DFT results

According to PBE+D3(BJ), an isolated sheet of Ga3 Se1 Te2 [Cm] (thickness of 2 layers) (remark: doubtful) has an ionisation energy of 4.89 eV.
At the HSE06 level, CuPt-ordered InGaAs₂ shows a calculated bandgap energy of 0.50 eV. In the lab, Ga0.5In0.5As (alloy, F-43m) shows a band gap of 0.81 eV.
At the PBE+U level, a (110)-cut slab of Hg1 Na2 O2 (~7 Å thick, outermost Hg replaced by Cu) shows a maximum spin magnetic moment on a single atom of 0.444 Bohr magnetons.
At the SevenNet-0 (machine-learned potential) level, Al1 Zn1 [Pmma] shows a ΔE_mix vs. P63/mmc Al and P63/mmc Zn of 25.31 meV atom⁻¹.
According to PBEsol, Si substituting for Al (site 1 of 3) in InAl3N4 [P3m1] (1 in 12) has an a-axis lattice constant of 3.186 Å, a c of 10.54 Å, an average nearest-neighbor distance at the 4-coordinate dopant site of 1.802 Å and a relative change in volume per atom of -0.524 %.
According to PBEsol, Be1 Cs1 F4 Na1 [P6₃] has a volume per atom of 17.7 Å³/atom.
According to LDA, rock-salt ScP [Fm-3m] has an electronic density of states near the Fermi level (within about 0.2 eV) of 0.130 states/eV per atom.
According to PBE+D3(BJ), substitutional As on the Se site (AsSe) (next to 6 Sb) in Bi1 Sb3 Se3 Te3 [Cm] (on 1 of 9 sublattice sites) has a calculated occupied-unoccupied gap of 0.000 eV.